{"formula": "wet step in which aqueous H2PO4⁻ breaks the Sn-O bond of Sn(CH3)(OH)2-OSn(OH)2CH3 (tin-oxo resist cluster model)", "case": "3 additional explicit water molecules, 1 M etchant, pathway in which the metal first binds the incoming group", "xc": "PBE0-D3(BJ)/SMD//B3LYP-D4", "remark": "this method missed its lab check; no saddle was found, so a constrained structure stands in for it; includes the metal's uptake of water; the metal may hold too few waters; forms with a further bridge, which can be much lower, were left out", "Gibbs energy of the third transition state relative to the separated reactants (Sn-O forms and Sn-O breaks, 25 °C) [kJ/mol]": -14.4}
{"formula": "the aqueous cleavage of the Si-N bond of Si(CH3)(NH2)2-NHSiH3 (a cluster model of SiCN) by HO2⁻ (keeping its O-O bond)", "case": "3 further explicit waters, etchant at 1 mol/L, associative path", "xc": "r2SCAN-D4/SMD//B3LYP-D4", "remark": "this method missed its lab check; in ωB97M-V/SMD it lies below a neighboring minimum, so is no barrier from that side", "Gibbs energy ΔG of the Si–N bond-breaking transition state TS3 at 25 °C referenced to infinitely separated reactants [kJ mol⁻¹]": 59.8}
{"formula": "scission of the Si-N bond of Si(OH)F2-NHSiH3 (a Si3N4 model cluster) by H2F3⁻ in aqueous solution", "case": "microsolvated by 3 extra waters, 1 mol/L etchant, associative route", "xc": "LC-ωPBE-D3(BJ)/SMD//B3LYP-D4", "remark": "this method missed its lab check; no saddle was found, so a constrained structure stands in for it", "Gibbs energy ΔG of the Si–N bond-breaking transition state TS3 at 25 °C referenced to infinitely separated reactants [kJ mol⁻¹]": 4.6}
{"formula": "scission of the Si-N bond of Si(NH2)2(OH)-NHSiH3 (a Si3N4 model cluster) by HF2⁻ in aqueous solution", "case": "no added explicit water, 1 mol L⁻¹ etchant, associative reaction path", "xc": "LC-ωPBE-D3(BJ)/SMD//B3LYP-D4", "remark": "this method missed its lab check; in ωB97M-V/SMD it lies below a neighboring minimum, so is no barrier from that side; with so few waters the separated reactants lie too high, so the etchant seems too reactive", "Gibbs energy ΔG of the Si–N bond-breaking transition state TS3 at 25 °C referenced to infinitely separated reactants [kJ mol⁻¹]": 24.4}
{"formula": "the aqueous cleavage of the Si-O bond of SiF3-OSiH3 (a cluster model of SiO2) by OH⁻", "case": "6 further explicit waters, etchant at 1 mol/L, associative path", "xc": "r2SCAN-D4/SMD//B3LYP-D4", "remark": "this method missed its lab check; in ωB97M-V/SMD it lies below a neighboring minimum, so is no barrier from that side", "Gibbs energy ΔG of transition state 3 (involving 2 hydrogen transfers) at 25 °C referenced to the reactants at infinite separation [kJ mol⁻¹]": -37.6, "Gibbs free energy change at 25 °C from the separated reactants to transition state 4 (H-transfer step) [kJ mol⁻¹]": -37.3}
{"formula": "the aqueous cleavage of the Si-N bond of SiF3-NHBH2 (a cluster model of SiBN) by water", "case": "3 further explicit waters, in pure water, associative path", "xc": "LC-ωPBE-D3(BJ)/SMD//B3LYP-D4", "remark": "this method missed its lab check; in ωB97M-V/SMD it lies below a neighboring minimum, so is no barrier from that side", "Gibbs energy ΔG of the Si–N bond-breaking transition state TS3 at 25 °C referenced to infinitely separated reactants [kJ mol⁻¹]": 13.6}
{"formula": "the aqueous cleavage of the Si-N bond of Si(OH)3-NHSiH3 (a cluster model of silicon nitride) by OH⁻", "case": "1 further explicit water, etchant at 1 mol/L, associative path", "xc": "r2SCAN-D4/SMD//B3LYP-D4", "remark": "this method missed its lab check; in ωB97M-V/SMD it lies below a neighboring minimum, so is no barrier from that side; with so few waters the separated reactants lie too high, so the etchant seems too reactive", "ΔG(isolated reactants → TS3) at 25 °C with Si-N bond breaking and H transfer in TS3 [kJ mol⁻¹]": 8.5}
{"formula": "HF attack on a SiF3-OSiH3 cluster representing SiO2 with Si–O bond rupture in aqueous medium", "case": "microsolvated by 4 extra waters, 1 mol/L etchant, associative route", "xc": "LC-ωPBE-D3(BJ)/SMD//B3LYP-D4", "remark": "this method missed its lab check; in ωB97M-V/SMD it lies below a neighboring minimum, so is no barrier from that side", "Gibbs free energy of TS3 (H transfer) relative to the separated reactants at 25 °C [kJ mol⁻¹]": 2.0}
{"formula": "the aqueous cleavage of the Si-Si bond of SiH2-Si on an edge of a ten-atom cage cut from silicon and capped with H, as on a (100) face (a cluster model of silicon) by NH2O⁻", "case": "3 further explicit waters, etchant at 1 mol/L, associative path", "xc": "r2SCAN-D4/SMD//B3LYP-D4", "remark": "this method missed its lab check; no saddle was found, so a constrained structure stands in for it; in ωB97M-V/SMD it lies below a neighboring minimum, so is no barrier from that side", "G(TS3, Si-O forming) − G(separated reactants) at 25 °C [kJ mol⁻¹]": 54.4}
{"formula": "Ge–Si scission in SiGe by F⁻(aq) with NH4⁺(aq) (cluster model: GeH3-SiH3)", "case": "3 additional explicit water molecules, 1 M preassociated etchant, direct pathway without adduct formation", "xc": "r2SCAN-D4/SMD//B3LYP-D4", "remark": "this method missed its lab check; in ωB97M-V/SMD it lies below a neighboring minimum, so is no barrier from that side", "Gibbs free energy of TS3 (H transfer) relative to the separated reactants at 25 °C [kJ mol⁻¹]": 149.9}
{"formula": "aqueous-phase scission of the niobium–oxygen bond in NbO(OH)2-ONbO(OH)2 (a molecular model for Nb2O5) by the HF2⁻ ion", "case": "3 additional explicit water molecules, 1 M etchant, pathway in which the metal first binds the incoming group", "xc": "ωB97M-V/SMD//B3LYP-D4", "remark": "this method missed its lab check; no saddle was found, so a constrained structure stands in for it; includes the metal's uptake of water; the metal may hold too few waters; forms with a further bridge, which can be much lower, were left out", "Gibbs energy ΔG of the Nb–O bond-breaking transition state TS3 at 25 °C referenced to infinitely separated reactants [kJ mol⁻¹]": -55.5}
{"formula": "wet-etch reaction in which liquid water breaks the Ge-Ge bond of germanium modeled as a Ge(OH)F2-GeH3 cluster", "case": "model with 3 extra explicit waters, reacting associatively in pure water", "xc": "PBE0-D3(BJ)/SMD//B3LYP-D4", "remark": "this method missed its lab check; in ωB97M-V/SMD it lies below a neighboring minimum, so is no barrier from that side", "Gibbs free energy of TS3 (H transfer) relative to the separated reactants at 25 °C [kJ mol⁻¹]": 163.5}
{"formula": "Si-H bond scission in SiH3-H by OH⁻ with N(CH3)4⁺ in water", "case": "with 3 extra water molecules treated explicitly, 1 mol L⁻¹ preassembled etchant, via an associative pathway", "xc": "ωB97M-V/C-PCM//B3LYP-D4", "remark": "this method missed its lab check; in ωB97M-V/SMD it lies below a neighboring minimum, so is no barrier from that side", "Gibbs free energy of TS3 (H transfer) relative to the separated reactants at 25 °C [kJ mol⁻¹]": 25.5}
{"formula": "the aqueous cleavage of the Si-N bond of Si(NH2)2(OH)-N(SiH3)2 (a cluster model of silicon nitride) by H2F3⁻", "case": "3 further explicit waters, etchant at 1 mol/L, associative path", "xc": "ωB97M-V/SMD//B3LYP-D4", "remark": "this method missed its lab check; the vibrations don't confirm a saddle", "G(TS3, Si-F forming) − G(separated reactants) at 25 °C [kJ mol⁻¹]": -27.2}
{"formula": "the aqueous cleavage of the Si-Si bond of Si(OH)3-SiF3 (a cluster model of silicon) by OH⁻", "case": "3 further explicit waters, etchant at 1 mol/L, associative path", "xc": "ωB97M-V/C-PCM//B3LYP-D4", "remark": "this method missed its lab check; in ωB97M-V/SMD it lies below a neighboring minimum, so is no barrier from that side", "Gibbs energy ΔG of transition state 3 (involving 2 hydrogen transfers) at 25 °C referenced to the reactants at infinite separation [kJ mol⁻¹]": -15.2}
{"formula": "oxidation of the Ge–Si bond in SiGe (modeled as a GeH3-SiH3 cluster) by H2O2 together with F⁻ in aqueous solution", "case": "nonconcerted oxidation, 3 additional explicit H₂O, 1 M preformed etchant complex", "xc": "LC-ωPBE-D3(BJ)/SMD//B3LYP-D4", "remark": "this method missed its lab check; no saddle was found, so a constrained structure stands in for it; in ωB97M-V/SMD it lies below a neighboring minimum, so is no barrier from that side", "G(TS3, Si-O forming) − G(separated reactants) at 25 °C [kJ mol⁻¹]": 75.4}